First-principles data

Ba₂CrMn₂P₂O₂ (I4/mmm, no. 139), start: r²SCAN
functional: spin-polarised G0W0@r²SCAN
energy of the lowest unoccupied d state above the CBM (G0W0 from r2SCAN): 0.00 eV

KFeSiO₄ (Cc, no. 9), start: r²SCAN
functional: spin-polarised G0W0@r²SCAN
energy of the lowest unoccupied d state above the CBM (G0W0 from r2SCAN): 0.00 eV